a 5-atom Cu cluster on θ-TaN(0001), with a full layer of NH in the places of the next N, unreacted with the surface
functional: PBEsol
remark: the same calculation in r2SCAN+rVV10 missed its lab check; a lower flat form between the capping groups may have been missed; an idealized termination
energy of the heaped or upright form less the flat-lying form: -1.70 eV

free pair of neutral cesium and hafnium atoms, lowest state found, E(AB) − E(A) − E(B)
functional: scalar-relativistic CCSD(T)
remark: not checked against measurements; lacks spin-orbit coupling, which matters here
interaction potential at an internuclear distance of 2 Å: 7.764 eV
interaction potential at an internuclear distance of 2.4 Å: 1.760 eV
interaction potential at an internuclear distance of 2.6 Å: 0.793 eV
interaction potential at an internuclear distance of 2.8 Å: 0.300 eV
interaction potential at an internuclear distance of 3 Å: 0.045 eV

bare (110) face of molybdenum, reaction Mo(NtBu)2(NMe2)2 → Mo(NtBu)(NMe2)2* + NtBu* (Mo(NtBu)2(NMe2)2 = bis(tert-butylimido)bis(dimethylamido)molybdenum) at a full inhibitor layer of pyridine (bound by pyridine → C5H4N* + ½ H2; 4.6 per nm²), 1.54 nm² supercell
functional: r²SCAN+rVV10
remark: not checked against measurements; from a constrained structure, not a true saddle; the inhibitors move aside, over an unknown barrier
E<sub>TS</sub> relative to the separated reactants: 8.23 eV
E<sub>a</sub> from the adsorbed state: 9.01 eV
change in transition-state energy on inhibition, inhibited minus uninhibited, most favourable site on each surface: 13.06 eV

Nd-substituted wurtzite GaN (8.33% cation-site substitution), stress-free, single Ga<sub>44</sub>Nd<sub>4</sub>N<sub>48</sub> special quasirandom structure, collective polarization reversal through the hexagonal-BN-like intermediate
functional: r2SCAN
remark: not checked against measurements
polarization reversal barrier: 435.9 meV per formula unit
relative energy of the reversed state (initial state = 0, dopants not redistributed): 0.9 meV per formula unit
½ΔP on switching, c-axis component: 126.1 μC/cm2

AlN(0001), with NH2 on three in four of the top Al atoms and NH3 on the rest, O atom (in C2H3O2, which has no bond to the surface; bonded to C; accepting 2 H bonds from N; one of 2 alike) of reacted acetic acid (split into C2H3O2 (with no bond to the surface) and H (on N)), coverage 1.00 per nm²
functional: HSE06 ΔSCF on r²SCAN+rVV10 geometries
remark: not checked against measurements; the slab has an unscreened polarization field; other products may be lower
O 1s binding energy shift relative to O bonded to C in gas-phase AcOH: -3.70 eV

AlHI* → AlH* + I* step on the Al-terminated γ-TiAl(110) slab
functional: r²SCAN+rVV10//rev-vdW-DF2
remark: this method puts whole depositions too far uphill; the slab's lower magnetic state isn't used
energy change of the surface reaction, each species adsorbed on its own: 0.13 eV

N on O's site with added F near the interface of amorphous Al2O3 on amorphous InGaZnO4, 6.5 Å into the amorphous InGaZnO4 from interface 1
functional: HSE06
remark: one site in one model; a metastable level; the glass itself may hold the carrier; includes a wider rearrangement of the stack; an unsure charge correction; its depth differs with its charge; this method missed its lab check
+4/+3 trap level above the valence band edge of amorphous InGaZnO<sub>4</sub>: 2.44 eV

hydroxylated monoclinic ZrO<sub>2</sub> (-111) surface with a bridging OH density of 4.5 nm⁻², trichloro(cyclopentadienyl)hafnium adsorbed, A = 1.33 nm², P = 10 Pa
functional: transition-state theory on ωB97M-V//r²SCAN+rVV10
remark: not checked against measurements; includes a rearrangement of the surface
log10 θ<sub>eq</sub> of the intact molecule at 250 °C, neglecting reactions: 0.0

oxygen vacancy with incorporated hydrogen near the interface between amorphous SiO<sub>2</sub> and the amorphous InGaZnO<sub>4</sub> beneath it, z = 0.8 Å into amorphous InGaZnO<sub>4</sub>, with z = 0 at interface 1
functional: r2SCAN
remark: one site in one model; the passivant doesn't stay bonded at the defect; not checked against measurements
energy gain on capture of a free H atom (positive if bound) without change of the charge state +1: 4.15 eV

TiN(111) with θ(O) = 1 at the next N sites and θ(H) = 1/3 on top of the O, reaction Mo(cht)(CO)3 → Mo(cht)(CO)2* + CO (Mo(cht)(CO)3 = tricarbonyl(cycloheptatriene)molybdenum), 0.93 nm² supercell
functional: optB88-vdW//r²SCAN+rVV10
remark: not checked against measurements
adsorbed-product state energy with respect to the isolated reactants: 0.18 eV
overall reaction energy, separated reactants to separated products: 0.55 eV
desorption energy of the gaseous by-product: 0.37 eV

gaseous phenol, C atom (bonded to O and 2 C), gas phase, single molecule
functional: PBEsol ΔSCF on r²SCAN+rVV10 geometries
C 1s ionization potential (IP, relative to vacuum, aligned to one experimental line): 292.12 eV
C 1s binding energy shift relative to C bonded to 4 H in gas-phase CH<sub>4</sub>: 1.28 eV

otherwise clean Si<sub>0.75</sub>Ge<sub>0.25</sub>(001)-2×1 with its in-plane lattice constant fixed to that of Si (strain −1.0%), reaction Cl* + H* → HCl(g) (recombinative desorption) at the two atoms of one dimer (Si-Cl and Si-H), 2.36 nm² surface cell
functional: r²SCAN+rVV10
remark: one random arrangement of the alloy
difference in zero-point energy between the separated products and the reactant state (products minus reactant): -0.08 eV

β-Si3N4(0001) with 6.0 Cl and 6.0 NH per nm², recoil ejection of Cl from the surface, outermost Cl atom with 1 Cl-Si bond to the surface, recoil along the outward surface normal, 1.50 nm² cell, 0 K
functional: r²SCAN molecular dynamics
remark: not checked against measurements; the fragment may still share charge with the slab where its flight was stopped
estimated outward translational energy of the desorbed Cl atom after a recoil of 5.867 eV: 0.31 eV

isolated Pt atom on suspended defect-free single-layer h-BN, strained 6% biaxially in tension, at the energy maximum along the penetration reaction coordinate
functional: r²SCAN+rVV10
deformation energy of the sheet: 5.79 eV

OH-terminated amorphous SiO<sub>2</sub> (4.1 OH nm⁻²), reaction Ru(tmm)(CO)3 → Ru(tmm)(CO)2* + CO (Ru(tmm)(CO)3 = tricarbonyl(trimethylenemethane)ruthenium) at a full inhibitor layer of 2,2,6,6-tetramethyl-3,5-heptanedione (enol) (bound by Hthd + OH* → C11H19O2* + H2O; 1.4 per nm²), 1.45 nm² supercell
functional: r²SCAN+rVV10
remark: not checked against measurements; one patch of a glass that a learned potential made; the reference layer relaxed to a lower form; the separated products may be too high; the slab has a lower form
overall reaction energy, separated reactants to separated products: 1.39 eV

In-Ga-Zn oxide (amorphous, 2:1:1 metal atomic ratio), Ga atom (with a share of the trapped electrons; neighbours O at 1.86 and 1.90 Å; H at 1.99 Å; nearest metal Ga at 2.48 Å; 1.99 Å from the defect) at an O vacancy holding one H (charge -1; as H on metal; the missing O was bonded to 1 In, 1 Ga and 1 Zn; nearest metals Zn at 1.9 Å, In at 2.2 Å, Ga at 2.4 Å, Ga at 3.0 Å and Ga at 3.4 Å)
functional: HSE06 on r²SCAN geometries
remark: such values missed their lab check; a learned potential made the glass; metals trap two of the electrons, and in HSE06 such forms are almost never as stable as charge +1; includes a lasting rearrangement of the glass
gallium-71 quadrupolar coupling C_Q: 40.1 MHz
quadrupole asymmetry parameter η: 0.80

Pd substituting for Ta in amorphous TaN, averaged over sites
functional: r2SCAN
remark: not checked against measurements; a learned potential made the glass; some hops differ from the host atom's; some hops end in hardly any well; only 2 sites gave a value; sites were chosen for an easy hop of the host's atom
ΔE<sub>a</sub> vs Ta self-diffusion, vacancy hop (barrier difference − binding): -1.83 eV

(Be, Hf)-codoped w-AlN with Be on 16.7% and Hf on 16.7% of cation sites, stress-free, single Al<sub>32</sub>Be<sub>8</sub>Hf<sub>8</sub>N<sub>48</sub> special quasirandom structure, collective polarization reversal through the hexagonal-BN-like intermediate
functional: LDA
remark: not checked against measurements
polarization reversal barrier: 132.1 meV per formula unit
relative energy of the reversed state (initial state = 0, dopants not redistributed): -3.3 meV per formula unit
½ΔP on switching, c-axis component: 119.2 μC/cm2

alpha-Al<sub>2</sub>O<sub>3</sub> (space group R-3c, #167), Pd atom occupying an Al lattice site (Pd<sub>Al</sub>), spin magnetic moments of 2 and 1 μB in charge states -1 and -2, respectively
functional: r2SCAN
remark: this method missed its lab check
transition level ε(−2/−1) measured from the VBM: 5.11 eV
transition level ε(−2/−1) measured down from the CBM: 2.04 eV

the gas-phase reaction Hf(OEt)4 + H2S → Hf(OEt)3(SH) + EtOH
functional: CCSD(T)//PBE0-D3(BJ)
remark: not checked against measurements
reaction enthalpy at 298 K: 39.4 kJ mol⁻¹

dissociative (e,2e) reaction of gas-phase TiCl<sub>3</sub>(OAc) leading to neutral TiCl<sub>2</sub>(OAc) and the Cl⁺ ion
functional: PBE0-D3(BJ)//ωB97X-D3(BJ)
remark: not checked against measurements
thermodynamic threshold energy at 0 K: 16.19 eV

t-phase (P42/nmc) ZrO<sub>2</sub> with Gd and Ce dopants on 12.5% and 6.25% of the cation sites and compensating vacancies on 3.12% of the O sublattice, unstressed, disorder represented by a single Zr<sub>26</sub>Gd<sub>4</sub>Ce<sub>2</sub>O<sub>62</sub> quasirandom cell
functional: r2SCAN
remark: not checked against measurements; the tetragonal cell is distorted, and is tetragonal only on average
direction-averaged optical permittivity: 5.02

gas-phase reaction Zr(OMe)4(NMe3) → Zr(OMe)4 + NMe3
functional: CCSD(T)//PBE0-D3(BJ)
remark: not checked against measurements
bond dissociation energy at 298 K (as an enthalpy): 76.2 kJ mol⁻¹

bare C54-phase TiSi<sub>2</sub>(001), reaction HfCl4 → HfCl3* + Cl* at a full inhibitor layer of 3-hexyne (bound by hexyne → C6H9* + H*; 2.6 per nm²), less one molecule per cell,, 1.57 nm² supercell
functional: r²SCAN+rVV10
remark: not checked against measurements; from a constrained structure, not a true saddle; the slab has a lower form
E<sub>TS</sub> relative to the separated reactants: -2.33 eV
E<sub>a</sub> from the adsorbed state: 0.96 eV
change in transition-state energy on inhibition, inhibited minus uninhibited, most favourable site on each surface: 1.06 eV